rhombohedral indium gallium aluminum selenide In2GaAlSe6 (space group R3, No. 146) by PBE+D4+SOC (remark: doubtful) → density of states within about 0.4 eV of the Fermi level 0.023 states/eV per atom
WTe2 (tungsten(IV) telluride), rhenium-for-tungsten substitution (Re_W) in a sheet, 1 in 12 by PBE → work function 3.53 eV